compound & system & functional & remark & result \\
\hline
C in place of O with additional H near the interface of amorphous SiO$_2$ atop amorphous InGaZnO$_4$ in model 2 & depth in a-SiO$_2$ = 1.7 Å, relative to interface 1 & TASK & one site in one model; a metastable level in HSE06; the passivant doesn't stay bonded at the defect; includes a wider rearrangement of the stack; its depth differs with its charge; the same calculation in HSE06 missed its lab check & (+3/+2) charge transition level above the VBM of amorphous InGaZnO$_4$ 0.40 eV \\
oxygen interstitial close to the amorphous Al$_2$O$_3$/amorphous InGaZnO$_4$ interface & 2.3 Å into the amorphous Al2O3 from interface 1, bonded to 1 Al + 1 In + 1 O at charge +1, bonded to 2 Al + 1 In at charge -2 & hybrid DFT (HSE06) & one site in one model; a metastable level; the glass itself may hold the carrier; includes a wider rearrangement of the stack; the defect moves or rebonds away from this site; not converged with the cell's size; this method missed its lab check & (0/-1) charge transition level above the VBM of amorphous InGaZnO$_4$ 1.75 eV; (0/-1) charge transition level below the CBM of amorphous InGaZnO$_4$ 0.87 eV; (0/-1) charge transition level above the VBM of amorphous Al$_2$O$_3$ 1.44 eV; (0/-1) charge transition level below the CBM of amorphous Al$_2$O$_3$ 4.00 eV \\